First-principles data

Hf2Ni2Sn [P4/mbm], uniaxially strained by +0.5% along [001] by PBE => DOS within ~0.2 eV of EF 0.436 states/eV per atom, energy difference ΔE with respect to the unstrained lattice 0.155 meV per atom, uniaxial tensile stress (negative in compression) 0.582 GPa
RuAl2 [I4/mmm] by PBEsol => mean atomic volume 13.7 Å³ per atom
Mo5Si3 [P63/mcm] by r2SCAN => cell parameter a 7.271 Å, c 5.043 Å, crystallographic density Dx 8.113 g/cm3, average distance from each atom to its closest neighbor 2.508 Å, shortest Mo nearest-neighbour distance 2.503 Å, maximum first-shell Mo–neighbour separation r_max 3.090 Å; vs expt.: a = 7.27, c = 4.992 Å (D8_8), density = 8.17 g/cm³ (hexagonal, stabilized by carbon)
FePt2Ni9 [Cmmm], +1.5% biaxial strain in the (001) plane by EAM (force field) => energy difference ΔE with respect to the unstrained lattice 2.688 meV per atom, avg. in-plane stress (+ = tension) 2.436 GPa
ordered SrHf0.5Ti0.5O3 [Pmm2] by PBEsol => mean atomic volume 13.0 Å³ per atom
SrZnVO4 [I4mm] by PBEsol (remark: doubtful: it includes the strain energy of another functional's geometry) => enthalpy of formation -2.16 eV atom⁻¹
ordered Sc0.625Al0.375N [R-3m], uniaxially strained by -4.5% along [1-100] by r2SCAN => calculated lowest direct band-gap energy E_dir 1.665 eV
MgPb2S2Se [Immm] by PBE => mean atomic volume 25.0 Å³ per atom
Ti2Ga [P63/mmc], uniaxially strained by +1% along [11-20] by PBEsol => DOS within ~0.2 eV of EF 1.166 states/eV per atom, energy difference ΔE with respect to the unstrained lattice 0.969 meV per atom, uniaxial tensile stress (negative in compression) 1.857 GPa
WOSe [P-6m2] by optB88-vdW => mean atomic volume 15.9 Å³ per atom
ordered CsCl0.5Br0.5 [P4/mmm], (001) in-plane biaxial strain of +3.6%, no out-of-plane cell relaxation by HSE06 => calculated lowest direct band-gap energy E_dir 5.655 eV
MnFe3 [Pm-3m] by PBE (remark: doubtful) => elastic modulus C44 227.8 GPa, Poisson's ratio (Hill) 0.259, longitudinal sound velocity vl (polycrystalline) 7.538 km/s, vt (polycrystal) 4.301 km/s, Debye temperature ΘD from the average sound velocity 650.4 K
TaNb3C4 [C2/m] by MACE-MPA-0 (machine-learned potential) (remark: without LO-TO splitting) => top zone-centre optical mode 674 cm⁻¹
CdMnO3 [I4/mcm] by PBE => maximum local spin moment 2.534 μ_B, reciprocal of the direction-averaged inverse hole effective mass 2.319 m0
MoTe2 (molybdenum ditelluride), free-standing 2D crystal by PBEsol (remark: without LO-TO splitting) => top zone-centre optical mode 295 cm⁻¹
YAl3N4 [Pm-3m] by PBE => calculated lowest direct band-gap energy E_dir 1.429 eV
AlBN2 [C2/m] by HSE06 => calculated lowest direct band-gap energy E_dir 4.043 eV
Mn3Fe3Zr2N2 [P-4m2] by MACE-MPA-0 (machine-learned potential) => GH 63.89 GPa, VRH-averaged elastic modulus E 167.4 GPa, elastic modulus C11 245.2 GPa, elastic modulus C12 91.77 GPa, elastic modulus C13 101.3 GPa, elastic modulus C33 242.4 GPa
InCl3 (indium(III) chloride), free-standing 2D crystal by PBE (remark: doubtful) => reciprocal of the direction-averaged inverse hole effective mass 2.177 m0
SnAl6 [C2/m] by PET-OMat-S (machine-learned potential) => mean atomic volume 18.6 Å³ per atom
ZrTe2 (zirconium ditelluride) [P-3m1], under biaxial strain of +0.75% in the (0001) plane by PBE+D3(BJ) => cell parameter a 3.905 Å, c 6.515 Å, crystallographic density Dx 6.688 g/cm3, average distance from each atom to its closest neighbor 2.892 Å, shortest Te nearest-neighbour distance 2.892 Å, maximum first-shell Te–neighbour separation r_max 2.892 Å; vs expt.: unstrained ZrTe2 (P-3m1): density = 6.38 g/cm³; unstrained ZrTe2 (octahedral, P-3m1): a = 3.95, c = 6.63 Å (metal-rich sample)
LaLuAl2O6 [I-42m] by PBE => reciprocal of the direction-averaged inverse hole effective mass 1.122 m0
ordered K0.5Li0.5NbO3 [R32] by TPSS (remark: doubtful: it includes the strain energy of another functional's geometry) => enthalpy of formation -2.35 eV atom⁻¹
In6Te3Se2S [Cm], strained +3.38% in shear between [010] and [001] by LDA => calculated bandgap 0.00 eV
ordered Hf0.25Zr0.75S2 [R-3m], under 7.5 GPa by PBE => mean atomic volume 19.1 Å³ per atom
Fe2CoPd [Pmmm] by PBEsol => DOS within ~0.2 eV of EF 1.020 states/eV per atom, average vF 2.805 10⁵ m/s, near-EF spin polarization -69.26 %, maximum local spin moment 2.724 μ_B
Sb2Te3 (antimony tritelluride), free-standing 2D crystal, +1% in-plane biaxial strain by PBE => average distance from each atom to its closest neighbor 3.062 Å, thickness t measured between outermost atomic centres 7.341 Å, shortest Sb nearest-neighbour distance 3.027 Å, maximum first-shell Sb–neighbour separation r_max 3.202 Å
NaZn4Bi2 [R-3m] by PBE => DOS within ~0.2 eV of EF 0.289 states/eV per atom
Ge5SiP6 [Cm], uniaxially strained by -1.2% along [100] by PBE+D3(BJ) => mean atomic volume 19.4 Å³ per atom
WNb2C3 [P-3m1], at 10 GPa by PBEsol => DOS within ~0.2 eV of EF 0.393 states/eV per atom
InTiO3 [Pm-3m] by MACE-MPA-0 (machine-learned potential) => mean atomic volume 12.2 Å³ per atom
Sr2SnTiO6 [Fm-3m], under 10 GPa by PBE (remark: doubtful) => me* 3.11 m0